Compound	Case	Method	Remark	Stable charge state at the VBM of 4H-SiC [e]	Thermodynamically stable charge state with the Fermi level at the 4H-SiC CBM [e]
H interstitial near the nitrided SiO₂/4H-SiC interface on the polar faces	4.7 Å into the 4H-SiC from interface 2, the C face, (000-1), of 4H-SiC against nitrided SiO2, bonded to 1 C at charge +1, bonded to 4 Si at charge -1	TASK	one site in one model; shallow levels aren't counted; its depth differs with its charge	1	-1